According to DFT (r2SCAN), rhombohedral CaHfN₂ (R-3m) has a density ρ of 7.88 g cm⁻³, a decomposition energy ΔEd (compound minus competing phases) of -183 meV atom⁻¹ and a cohesive energy of 6.32 eV per atom.

According to r2SCAN+rVV10, orthorhombic LaGaTe₂ (Cmcm) has a density ρ of 5.87 g cm⁻³, a decomposition energy ΔEd (compound minus competing phases) of 50 meV atom⁻¹, a cohesive energy of 4.30 eV per atom and a density of states at the Fermi level of 0.08 per eV per atom.

According to vdW-DF-cx, trigonal La₄Sn₂I₃ (P-3m1) has a density ρ of 5.87 g cm⁻³, a decomposition energy ΔEd (compound minus competing phases) of 22 meV atom⁻¹ and a density of states at the Fermi level of 0.34 per eV per atom.

At the r2SCAN+rVV10 level, Cd3BeTe4 (P-43m) shows a density ρ of 5.71 g cm⁻³, a decomposition energy ΔEd (compound minus competing phases) of 30 meV atom⁻¹ and a cohesive energy of 2.71 eV per atom.

According to DFT (r2SCAN), cubic Sc₆Ir₂O (Fm-3m) has a density ρ of 7.02 g cm⁻³, a decomposition energy ΔEd (compound minus competing phases) of 221 meV atom⁻¹, a cohesive energy of 5.69 eV per atom and a density of states at the Fermi level of 0.64 per eV per atom.

According to DFT (r2SCAN), trigonal Co₈H (P-3m1) has a density ρ of 8.99 g cm⁻³, a cohesive energy of 4.42 eV per atom and a density of states at the Fermi level of 0.62 per eV per atom.

According to DFT (r2SCAN), ZrCuSiAs (P4/nmm) has a density ρ of 6.62 g cm⁻³, a decomposition energy ΔEd (compound minus competing phases) of 14 meV atom⁻¹, a cohesive energy of 4.96 eV per atom and a density of states at the Fermi level of 0.15 per eV per atom.

At the vdW-DF3-opt2 level, hexagonal ordered Ta₀.₂₅Nb₀.₇₅Te₂ (P-6m2) shows a density ρ of 7.82 g cm⁻³, a decomposition energy ΔEd (compound minus competing phases) of 28 meV atom⁻¹ and a density of states at the Fermi level of 0.95 per eV per atom.

According to DFT (r2SCAN), trigonal NdHf₂N₃ (P-3m1) has a density ρ of 11.47 g cm⁻³, a decomposition energy ΔEd (compound minus competing phases) of -6 meV atom⁻¹ and a density of states at the Fermi level of 0.20 per eV per atom.

At the r2SCAN+rVV10 level, rhombohedral Li₅F₂ (R-3m) shows a density ρ of 1.35 g cm⁻³, a cohesive energy of 3.17 eV per atom and a density of states at the Fermi level of 0.164 per eV per atom.

According to r2SCAN+rVV10, orthorhombic LiPtGe (Pnma) has a density ρ of 9.50 g cm⁻³, a decomposition energy ΔEd (compound minus competing phases) of 1 meV atom⁻¹, a cohesive energy of 4.55 eV per atom and a density of states at the Fermi level of 0.31 per eV per atom.

According to DFT (r2SCAN), orthorhombic YMgCo₂Ni₂ (Imm2) has a density ρ of 6.74 g cm⁻³, a decomposition energy ΔEd (compound minus competing phases) of 29 meV atom⁻¹, a cohesive energy of 4.29 eV per atom and a density of states at the Fermi level of 0.43 per eV per atom.